Compound & Symmetry & System & Theory & Density of states within about 0.4 eV of the Fermi level [states/eV per atom] \\
\hline
In5Bi & R32 & neutral In vacancy (next to 3 Bi and 9 In), 24-atom cell & DFT (LDA) & 0.506 \\